When SnPbCSi (space group Pm) (2 + 2 superlattice) is calculated with DFT (PBEsol), the formation enthalpy is 0.88 eV/atom.